Computed values

According to rev-vdW-DF2//r²SCAN+rVV10, the etch step (*N)3Si(NH2) + HF(g) → (*N)3SiF + NH3(g) (HF replacing NH2, with a neighbouring group of the surface as the proton's relay) on NH₂/NH-terminated β-Si₃N₄(101̄0) (4.5 NH₂/nm², 4.5 NH/nm²) (1.32 nm² supercell) (remark: not checked against measurements) has an adsorption energy of the pre-reaction complex (negative if exothermic) of -0.86 eV, a reaction energy from separated reactants to separated products of -1.03 eV, a ΔE (separated reactants → adsorbed products) of -1.40 eV and an energy required to desorb the volatile reaction product of 0.37 eV.
According to transition-state theory on r²SCAN+rVV10, bis(ethylbenzene)molybdenum adsorbed on a full inhibitor layer of acetylacetone (enol) (bound by Hacac → C5H7O2* + ½ H2; 2.7 per nm²), less one molecule per cell, on pristine W(110) (lateral cell area 1.48 nm², under 10 Pa of gas) (remark: not checked against measurements; with estimated vibrations) has a log10 of the equilibrium fractional coverage by the intact molecule at 250 °C, ignoring reactions of -3.2.